| crystal | symmetry | system | functional | result |
|---|---|---|---|---|
| PtWZr6 | I4/mmm | [110] axis strained uniaxially by -2.4% | GGA-PBEsol | mean density of states in a window of roughly ±0.2 eV centred on E_F 1.070 states/eV per atom; elastic strain energy 5.251 meV atom⁻¹; uniaxial stress (tension positive) -3.527 GPa |
| Ba4ZnCd | Cmmm | - | LDA (VWN) | mean density of states in a window of roughly ±0.2 eV centred on E_F 1.077 states/eV per atom |
| AlAg2MgBa | Imm2 | - | HISS | mean density of states in a window of roughly ±0.2 eV centred on E_F 0.468 states/eV per atom |
| CrAg2O2 | P-3m1 | - | r2SCAN+rVV10 | mean density of states in a window of roughly ±0.2 eV centred on E_F 0.354 states/eV per atom; spin polarization near the Fermi level 84.98 %; highest spin magnetic moment among all atomic sites 2.432 Bohr magnetons |
| La2Cd | Cmcm | - | optB86b-vdW | mean density of states in a window of roughly ±0.2 eV centred on E_F 1.030 states/eV per atom |
| CdMgBa | P-6m2 | using the BaMgAg cell parameters | GGA-PBEsol | mean density of states in a window of roughly ±0.2 eV centred on E_F 1.078 states/eV per atom; mean magnitude of the group velocity on the Fermi surface 3.607 10⁵ m/s; free-carrier plasma energy averaged over all directions 4.149 eV; bare in-plane plasma frequency ω_p,ab 4.324 eV; c-axis unscreened plasma energy 3.776 eV; direction-averaged resistivity scaling figure of merit (ρ_0λ) 15.57 10⁻¹⁶ Ω m² |
| HfSrP2 | R-3m | - | r²SCAN | mean density of states in a window of roughly ±0.2 eV centred on E_F 0.100 states/eV per atom; free-carrier plasma energy averaged over all directions 1.706 eV; bare in-plane plasma frequency ω_p,ab 1.813 eV; c-axis unscreened plasma energy 1.469 eV; direction-averaged resistivity scaling figure of merit (ρ_0λ) 90.01 10⁻¹⁶ Ω m²; ρλ perpendicular to the c-axis 83.01 10⁻¹⁶ Ω m² |
| Cu2PtMn | I4/mmm | - | r²SCAN | mean density of states in a window of roughly ±0.2 eV centred on E_F 0.340 states/eV per atom; mean magnitude of the group velocity on the Fermi surface 7.095 10⁵ m/s; spin polarization near the Fermi level -21.43 %; highest spin magnetic moment among all atomic sites 4.078 Bohr magnetons |
| ordered Ca2Pd2Mg0.5Zn0.5 | C2/m | - | SOGGA | mean density of states in a window of roughly ±0.2 eV centred on E_F 0.401 states/eV per atom |
| Ru4NbHfTi2 | P4/mmm | - | rev-vdW-DF2 | mean density of states in a window of roughly ±0.2 eV centred on E_F 0.578 states/eV per atom |
| YRuP | P-62m | - | WC | mean density of states in a window of roughly ±0.2 eV centred on E_F 0.302 states/eV per atom |
| PdPt2Ni | P4/mmm | - | r2SCAN-L | mean density of states in a window of roughly ±0.2 eV centred on E_F 0.984 states/eV per atom; mean magnitude of the group velocity on the Fermi surface 4.046 10⁵ m/s; spin polarization near the Fermi level -32.82 %; highest spin magnetic moment among all atomic sites 0.966 Bohr magnetons |
| HfVCN | Pmn21 | - | r2SCAN+D3(BJ) | mean density of states in a window of roughly ±0.2 eV centred on E_F 0.288 states/eV per atom |
| Ga3Rh2Y | P6/mmm | - | GGA-PBEsol | mean density of states in a window of roughly ±0.2 eV centred on E_F 0.562 states/eV per atom; Voigt–Reuss–Hill shear modulus 56.76 GPa; aggregate Young's modulus Y (VRH) 150.2 GPa; c11 194.6 GPa; c12 96.49 GPa; c13 105.8 GPa |
| V3Te | Pm-3m | - | MS0 | mean density of states in a window of roughly ±0.2 eV centred on E_F 0.733 states/eV per atom; mean magnitude of the group velocity on the Fermi surface 3.112 10⁵ m/s |
| YAg2Al | P63/mmc | on the lattice of YPd2Al | r²SCAN | mean density of states in a window of roughly ±0.2 eV centred on E_F 0.552 states/eV per atom |
| TiNiCuSi2 | I-4m2 | - | HSE | mean density of states in a window of roughly ±0.2 eV centred on E_F 0.285 states/eV per atom; Voigt–Reuss–Hill shear modulus 69.30 GPa; aggregate Young's modulus Y (VRH) 182.8 GPa; c11 210.4 GPa; c12 140.5 GPa; c13 132.4 GPa |
| NiAg7 | Fm-3m | - | MN12-SX | mean density of states in a window of roughly ±0.2 eV centred on E_F 0.212 states/eV per atom |
| NiYAs | P6_3/mmc | - | GGA-PBEsol | mean density of states in a window of roughly ±0.2 eV centred on E_F 0.438 states/eV per atom; Voigt–Reuss–Hill shear modulus 57.63 GPa; aggregate Young's modulus Y (VRH) 149.0 GPa; Poisson's ratio (Hill) 0.292; polycrystalline longitudinal sound velocity 5.307 km/s; polycrystalline transverse sound velocity 2.874 km/s |
| MoPt2 | Immm | -0.5% uniaxial strain along [100] | GGA-PBEsol | mean density of states in a window of roughly ±0.2 eV centred on E_F 0.610 states/eV per atom; mean magnitude of the group velocity on the Fermi surface 5.356 10⁵ m/s; elastic strain energy 0.446 meV atom⁻¹; uniaxial stress (tension positive) -1.986 GPa |
| Zn2Sc2AsSbO2 | P4mm | - | r²SCAN | mean density of states in a window of roughly ±0.2 eV centred on E_F 0.152 states/eV per atom |
| La3Ga2 | I4/mmm | -1.5% biaxial strain in the (001) plane | HSE | mean density of states in a window of roughly ±0.2 eV centred on E_F 0.916 states/eV per atom |
| Ta4Cr3 | P6/mmm | +3.6% uniaxial strain along [0001], other dimensions held | HSE | mean density of states in a window of roughly ±0.2 eV centred on E_F 0.624 states/eV per atom; elastic strain energy 22.50 meV atom⁻¹; uniaxial stress (tension positive) 12.57 GPa |
| CuAu4Si | Cmmm | - | r²SCAN | mean density of states in a window of roughly ±0.2 eV centred on E_F 0.289 states/eV per atom; free-carrier plasma energy averaged over all directions 7.495 eV; direction-averaged resistivity scaling figure of merit (ρ_0λ) 9.493 10⁻¹⁶ Ω m² |